[DFT-r2SCAN] CoRhAs2 [P21/m], (010) surface, 3.5 Å film: mean nearest-neighbor separation = 2.339 Å, film thickness measured between the outermost atomic centers = 2.466 Å, minimum nearest-neighbour distance = 2.308 Å
[DFT-r2SCAN] La₃Cu₄P₄O₂ [I4/mmm], (101)-oriented surface, 7.9 Å thick: mean nearest-neighbor separation = 2.324 Å, film thickness measured between the outermost atomic centers = 7.510 Å, minimum nearest-neighbour distance = 2.198 Å
[r2SCAN+rVV10] FeCoTe4 [P2/m], sheet, 1 layer: mean nearest-neighbor separation = 2.553 Å, thickness d from the bottommost to the topmost atom = 3.021 Å, lattice parameter a = 3.624 Å, b = 6.317 Å
[DFT-r2SCAN] LuCuCoP2 [I-4m2], (100) surface, 3.8 Å film: mean nearest-neighbor separation = 2.269 Å, film thickness measured between the outermost atomic centers = 5.103 Å, minimum nearest-neighbour distance = 2.107 Å
[DFT-PBEsol] BaMnN₃, (100)-oriented film, thickness: approx. 8 Å, indexing: ordered cell, substitution: Re for outermost Mn: mean nearest-neighbor separation = 1.765 Å, thickness d from the bottommost to the topmost atom = 7.657 Å, substituent–host NN distance in the slab = 1.803 Å
[DFT-r2SCAN] Au₃Ag₂In₃ [P6₃/mcm], (101̄1)-oriented surface, 11.0 Å thick: mean nearest-neighbor separation = 2.752 Å, film thickness measured between the outermost atomic centers = 11.06 Å, minimum nearest-neighbour distance = 2.701 Å
[DFT-PBEsol] HfIn₂, (001)-oriented film, roughly 13 Å in thickness, outermost In sites occupied by Ga: mean nearest-neighbor separation = 2.998 Å, thickness d from the bottommost to the topmost atom = 11.44 Å, substituent–host NN distance in the slab = 3.101 Å
[DFT-HSE06] Lu2O2Se [P-3m1], (11-20) surface, 7.4 Å film: mean nearest-neighbor separation = 2.284 Å, film thickness measured between the outermost atomic centers = 6.105 Å, minimum nearest-neighbour distance = 2.124 Å
[DFT-r2SCAN] ScHf2NiCu2Al3 [Amm2], (010) surface, 5.6 Å film: mean nearest-neighbor separation = 2.486 Å, film thickness measured between the outermost atomic centers = 4.237 Å, minimum nearest-neighbour distance = 2.451 Å
[DFT-PBEsol] ZrTiAg, (101)-oriented film, roughly 10 Å in thickness, outermost Ag sites occupied by Li: mean nearest-neighbor separation = 2.798 Å, thickness d from the bottommost to the topmost atom = 9.240 Å, substituent–host NN distance in the slab = 2.831 Å
[DFT-r2SCAN] TaAu₅ [C2/m], (100)-oriented surface, 11.9 Å thick: mean nearest-neighbor separation = 2.802 Å, film thickness measured between the outermost atomic centers = 10.06 Å, minimum nearest-neighbour distance = 2.769 Å
[DFT-r2SCAN] RhNiCu₂ [R3̄m], (112̄0)-oriented surface, 7.7 Å thick: mean nearest-neighbor separation = 2.433 Å, film thickness measured between the outermost atomic centers = 6.475 Å, minimum nearest-neighbour distance = 2.317 Å